Computed values

4H-SiC, vacancy–Mg complex (v(Si)–Mg(Si)), first defect on the hexagonal (h) and second on the cubic (k) Si site, net magnetic moment 2 μB when the charge is -2 and 3 μB when it is -3; DD-r2SCAN + one-dimensional multiphonon theory with HSE06 coupling (remark: the same atoms are lower as another defect; the spin is unsure; may be a broken-symmetry spin state; the pair isn't bound at some charges; other routes probably dominate; such values missed their lab check badly, and real capture can be far faster); direct nonradiative multiphonon electron capture cross section at room temperature, initial charge state -2: 1.1e-24 cm²